Simulation summary

Crystal & Space group & System & Functional & Remark & Isotropic ¹¹⁹Sn hyperfine coupling constant A_iso [MHz] & Anisotropic ¹¹⁹Sn hyperfine coupling constant b (A∥ = a + 2b) [MHz] \\
\hline
rutile stannic oxide & P4_2/mnm, No. 136 & pair made of a F atom occupying an O lattice site and a N atom occupying an O lattice site (F_O–N_O), charge +1, spin 1/2, about C2v symmetry, nucleus: Sn with 4 O at 2.01 to 2.05 Å, 1 N at 2.09 Å and 1 F at 2.24 Å, 2.09 Å from the atom with the most spin, mean of 2 alike & DD-PBE0 on HSE06 geometries & the isotropic part lacks core polarization & 425 & 10.0 \\